DFT results

| formula | space group | system | theory | remark | isotropic ⁹¹Zr hyperfine coupling a [MHz] |
|---|---|---|---|---|---|
| monoclinic ZrO2 | P21/c | C on O's site next to a vacancy of O, charge -1, spin 1/2, on the O site with 4 Zr at a mean 2.21 Å and the O site with 3 Zr at a mean 2.09 Å, about C1 symmetry, nucleus: Zr with 5 O at 2.11 to 2.20 Å and 1 C at 2.12 Å, 4.15 Å from the atom with the most spin | DD-PBE0 on HSE06 geometries | hardly checked against measurements for such a metal; much of the isotropic part may be the PAW potential's error; the isotropic part is numerically unsure by about 3 MHz; the orbital term is left out, and may be large; the isotropic part lacks core polarization | -9.02 |
| HfZrO4 | Pc | vacancy of Zr, polar orthorhombic phase, Hf and Zr in alternate (001) planes, charge -1, spin 1/2, about C1 symmetry, nucleus: Zr with 7 O at 2.09 to 2.32 Å, 2.98 Å from the atom with the most spin | r²SCAN on HSE06 geometries | the state is in doubt; the isotropic part is numerically unsure by about 3 MHz; the isotropic part lacks core polarization; in a test radical the isotropic part was over 25% off the all-electron value | -18.0 |